Simulation summary

* TiNb5 intermetallic in #65: r²SCAN Ti 3d partial density of states at the Fermi level per eV per Ti atom 1.72, Nb 4d partial density of states at the Fermi level per eV per Nb atom 1.16
* copper titanium sulfide CuTiS3 in #62: r²SCAN Cu 3d partial density of states at the Fermi level per eV per Cu atom 0.62, Ti 3d partial density of states at the Fermi level per eV per Ti atom 0.33, S 3p partial density of states at the Fermi level per eV per S atom 0.56
* scandium manganese silicide Sc2MnSi in #38: r²SCAN Sc 3d partial density of states at the Fermi level per eV per Sc atom 0.65, Mn 3d partial density of states at the Fermi level per eV per Mn atom 0.55, Si 3p partial density of states at the Fermi level per eV per Si atom 0.26
* LaCuZn2 intermetallic in #216: r²SCAN La 5d partial density of states at the Fermi level per eV per La atom 0.70, La 4f partial density of states at the Fermi level per eV per La atom 0.083, Cu 3d partial density of states at the Fermi level per eV per Cu atom 0.073, Zn 3d partial density of states at the Fermi level per eV per Zn atom 0.006
* RbIBr3 in #59: r2SCAN+rVV10 I 5p partial density of states at the Fermi level per eV per I atom 0.22, Br 4p partial density of states at the Fermi level per eV per Br atom 0.082
* TaNi2Pt in I-4m2: r²SCAN Ta 5d partial density of states at the Fermi level per eV per Ta atom 0.43, Ni 3d partial density of states at the Fermi level per eV per Ni atom 0.38, Pt 5d partial density of states at the Fermi level per eV per Pt atom 0.17
* Fe2Pd6Ga in Fmmm: r²SCAN Fe 3d partial density of states at the Fermi level per eV per Fe atom 0.78, Pd 4d partial density of states at the Fermi level per eV per Pd atom 0.26, Ga 4s partial density of states at the Fermi level per eV per Ga atom 0.069, Ga 4p partial density of states at the Fermi level per eV per Ga atom 0.31
* Ca2Zn4In3Ga intermetallic in #115: r²SCAN Ca 3d partial density of states at the Fermi level per eV per Ca atom 0.35, Zn 3d partial density of states at the Fermi level per eV per Zn atom 0.011, In 5s partial density of states at the Fermi level per eV per In atom 0.043, In 5p partial density of states at the Fermi level per eV per In atom 0.58, Ga 4s partial density of states at the Fermi level per eV per Ga atom 0.063, Ga 4p partial density of states at the Fermi level per eV per Ga atom 0.41